Simulation summary

## trigonal ScAlN2(11-20) surface in P3m1, 10.0 Å thick film
HSE06 results
electron affinity (EA): 1.75 eV

## BiSbSeTe2, neutral vacancy on the tellurium sublattice (V_Te) (next to 3 Sb) in a sheet, 35-atom supercell
HSE06 results
remark: doubtful
electron affinity (EA): 4.18 eV